Simulation summary

With DFT (r2SCAN), we obtain for LiPrO2 (P21/c) a D_calc of 5.87 g/cc and an E_hull (compound itself excluded from the hull) of -7 meV/atom. With r²SCAN+rVV10, we obtain for MgAl2SiN4 (Cmc2_1) a D_calc of 3.23 g/cc, an E_hull (compound itself excluded from the hull) of 49 meV/atom and a crystal binding energy relative to isolated atoms of 5.67 eV atom⁻¹.